DFT results

DFT (PBEsol) run on Ga3PAs2 (Imm2, orthorhombic), (100) facet, thickness t = 7.9 Å finished: electron affinity = 4.11 eV
DFT (PBE) run on α-quartz GeO2 (P3221, trigonal), (0001) facet, thickness t = 7.7 Å finished: electron affinity = 5.67 eV
r2SCAN+D3(BJ)-ATM run on Hf2ZrSe6 (P-31m, trigonal), free-standing 2D crystal, 1 monolayer finished: electron affinity = 5.00 eV
DFT (PBE) run on In4AlAs5 (Cm, monoclinic), (010) facet, thickness t = 4.3 Å finished: electron affinity = 3.57 eV